Computed values

SevenNet-l3i5 (machine-learned potential) gives rock-salt InP (Fm-3m) a shear modulus (Hill average) of 26.30 GPa, a Young's modulus (Hill average) of 70.66 GPa, an energy relative to the wurtzite structure of 210.6 meV/atom, a Poisson's ratio (Hill average) of 0.344, a longitudinal speed of sound in a polycrystal of 4.403 km/s and a transverse speed of sound in a polycrystal of 2.149 km/s. Measurements on InP (F-43m) find a shear modulus of 34 GPa, a Young's modulus of 89 GPa and a Poisson's ratio of 0.36. Measurements on InP (zincblende, F-43m) find a longitudinal speed of sound of 5.13 km/s (300 K) and a transverse speed of sound of 3.103 km/s (300 K, one of two shear modes). PET-OMat-S (machine-learned potential) predicts that cubic HfIr2 (Fd-3m, no. 227) has a shear modulus (Hill average) of 93.67 GPa, a Young's modulus (Hill average) of 249.7 GPa, an elastic constant C11 of 347.8 GPa, an elastic constant C12 of 199.5 GPa, an elastic constant C44 of 109.5 GPa and a Poisson's ratio (Hill average) of 0.333. GGA-PBEsol predicts that GeSi7 (P-43m) has a shear modulus (Hill average) of 60.26 GPa, a Young's modulus (Hill average) of 148.0 GPa, an elastic constant C11 of 151.4 GPa, an elastic constant C12 of 60.28 GPa and an elastic constant C44 of 72.64 GPa. Stillinger-Weber (force field) predicts that trigonal CdHgSeTe (P3m1, no. 156) has a shear modulus (Hill average) of 19.50 GPa, a Young's modulus (Hill average) of 51.35 GPa, an elastic constant C11 of 74.46 GPa, an elastic constant C12 of 35.42 GPa, an elastic constant C13 of 30.78 GPa and an elastic constant C33 of 77.18 GPa. rev-vdW-DF2 gives trigonal CdBrI (P3m1, no. 156) a shear modulus (Hill average) of 8.81 GPa, a Young's modulus (Hill average) of 22.85 GPa, an elastic constant C11 of 44.22 GPa, an elastic constant C12 of 17.40 GPa and an elastic constant C13 of 9.54 GPa. MACE-MPA-0 (machine-learned potential) predicts that orthorhombic LiNiSi2 (Cmcm, no. 63) (remark: doubtful: it relaxed to a cell whose proportions differ from the given one's by over 8%) has a shear modulus (Hill average) of 25.53 GPa and a Young's modulus (Hill average) of 68.09 GPa. PET-OMat-S (machine-learned potential) predicts that rhombohedral LiPd4HgAl2 (R-3m, no. 166) has a shear modulus (Hill average) of 27.90 GPa, a Young's modulus (Hill average) of 77.05 GPa, an elastic constant C11 of 184.2 GPa, an elastic constant C12 of 101.1 GPa, an elastic constant C13 of 84.59 GPa and an elastic constant C33 of 109.9 GPa. PET-OMat-S (machine-learned potential) gives cubic CaZrO3 (Pm-3m, no. 221) (at 2.5 GPa) a shear modulus (Hill average) of 85.01 GPa, a Young's modulus (Hill average) of 218.0 GPa, an elastic constant C11 of 345.2 GPa, an elastic constant C12 of 77.85 GPa, an elastic constant C44 of 62.27 GPa and a Poisson's ratio (Hill average) of 0.282. When CaZrO3 (Pnma) at ambient pressure is measured, the Young's modulus is 180 GPa (ceramic). PET-OMat-S (machine-learned potential) predicts that tetragonal PbFe2SnO6 (P4/mmm, no. 123) has a shear modulus (Hill average) of 55.07 GPa, a Young's modulus (Hill average) of 146.2 GPa, an elastic constant C11 of 176.6 GPa, an elastic constant C12 of 123.9 GPa, an elastic constant C13 of 114.0 GPa and an elastic constant C33 of 217.4 GPa. PET-MAD-S 1.6 (machine-learned potential) predicts that cubic RuRhAl2 (Fm-3m, no. 225) (on the lattice of RuCoAl2) has a shear modulus (Hill average) of 140.4 GPa, a Young's modulus (Hill average) of 359.1 GPa, an elastic constant C11 of 432.4 GPa, an elastic constant C12 of 189.2 GPa, an elastic constant C44 of 154.6 GPa and a Poisson's ratio (Hill average) of 0.279. PET-OMat-S (machine-learned potential) gives orthorhombic In2GaNAs2 (Imm2, no. 44) a shear modulus (Hill average) of 31.02 GPa and a Young's modulus (Hill average) of 80.34 GPa. MACE-MPA-0 (machine-learned potential) gives trigonal WMo2CrN4 (P3m1, no. 156) a shear modulus (Hill average) of 186.1 GPa, a Young's modulus (Hill average) of 484.9 GPa, an elastic constant C11 of 621.1 GPa, an elastic constant C12 of 286.9 GPa, an elastic constant C13 of 271.6 GPa and an elastic constant C33 of 798.8 GPa.